r²SCAN gives Cu3Pr3Sb4 (#220) a C11 of 147 GPa, a C12 of 42.0 GPa and a C44 of 50.7 GPa.
r²SCAN gives orthorhombic AlPdTb a C11 of 141 GPa, a C12 of 71.2 GPa, a C13 of 85.9 GPa, a C22 of 161 GPa, a C23 of 87.3 GPa and a C33 of 145 GPa.
r²SCAN predicts that ThB12 (#225) has a C11 of 483 GPa, a C12 of 110 GPa and a C44 of 245 GPa.
r2SCAN+rVV10 gives InSiTe3 (C2/m) a C46 of -2.6 GPa.